Computed values

| formula | system | method | remark | result |
|---|---|---|---|---|
| wurtzite Al0.83Sc0.17N with Y on 16.7% of the cation sites | stress-free, one quasi-random Al32Sc8Y8N48 cell, uniform polarization reversal through the layered hexagonal structure | HSE06 on r²SCAN+rVV10 geometries | - | calculated electronic band gap (at the transition state) 2.7 eV |
| wurtzite GaN | (0001) film at -1% biaxial strain | HSE06 on r²SCAN+rVV10 geometries | this method missed its lab check | calculated electronic band gap 3.3 eV |
| polar orthorhombic (Pca2_1) HfO2, Y on 6.25% of cation sites, Ti on 3.12% of cation sites, compensating O vacancies on 1.56% of O sites | σ = 0, Hf29Y2TiO63 SQS (one configuration), homogeneous P reversal through Pbcm, O anions traversing the metal planes | HSE06 on r²SCAN+rVV10 geometries | - | calculated electronic band gap (at the transition state) 4.5 eV |
| untwisted double-layer WS2 with staggered AbA BcB stacking order | out-of-plane pressure of 4 GPa, stacking labeled bottom to top, anions in uppercase | HSE06 on r²SCAN+rVV10 geometries | not checked against measurements | calculated electronic band gap 1.6 eV |
| planar-constrained hexagonal h-GaN with 8.33% of the cations replaced by Gd | epitaxially strained to the (0001) plane of the wurtzite phase at 0% biaxial strain, single Ga44Gd4N48 SQS | HSE06 on r²SCAN+rVV10 geometries | this method missed its lab check; 4f levels left out | calculated electronic band gap (counting any defect levels) 3.0 eV |
| polar orthorhombic Hf0.5Zr0.5O2 doped with 3.12% Ca (cation-site basis) with both compensating (1.56%) and uncompensated (1.56%) vacancies on the O sites | σ = 0, Zr16Hf15CaO62 SQS (one configuration), homogeneous P reversal through Pbcm, O anions traversing the metal planes | HSE06 on r²SCAN+rVV10 geometries | - | calculated electronic band gap (at the transition state) 2.0 eV |
| 3-layer stack of BN in Ab Ba Ab stacking | stacking order: bottom → top, anions: uppercase | rev-vdW-DF2 with spin-orbit coupling | not checked against measurements | calculated electronic band gap 4.3 eV |
| Pca2₁ HfO2 with 3.12% Mn on cation sites, compensated by vacancies on 1.56% of O sites | fully relaxed, one Hf31MnO63 SQS, lowest unconstrained polarization switching pathway found for 32 f.u. | HSE06 on r²SCAN+rVV10 geometries | - | calculated electronic band gap (at the transition state) 3.8 eV |